Computed values

At the GGA-PBEsol level, SnGe₃Si₂N₈ in Pm (+1.6% strain along the [010] axis, no transverse cell relaxation) shows a mean distance to the nearest neighbour of 1.806 Å, a shortest distance from N to its first shell of neighbours of 1.710 Å and a longest distance from N to its first shell of neighbours of 2.013 Å.
According to GGA-PBEsol, TiC in P6₃/mmc (under biaxial strain of +2% in the (10-10) plane, other dimensions fixed) has a mean distance to the nearest neighbour of 2.086 Å, a shortest distance from C to its first shell of neighbours of 2.086 Å and a longest distance from C to its first shell of neighbours of 2.168 Å.
According to GGA-PBE, Li₂In₃Sn₂Pb in Pmmm (under biaxial strain of +1.5% in the (001) plane, other dimensions fixed) has a mean distance to the nearest neighbour of 3.265 Å, a shortest distance from Pb to its first shell of neighbours of 3.320 Å and a longest distance from Pb to its first shell of neighbours of 3.381 Å.
According to GGA-PBE, Co₃PdTe₄ in P2/m (under biaxial strain of -3.6% in the (100) plane, other dimensions fixed) (remark: doubtful) has a mean distance to the nearest neighbour of 2.550 Å, a shortest distance from Pd to its first shell of neighbours of 2.663 Å and a longest distance from Pd to its first shell of neighbours of 2.726 Å.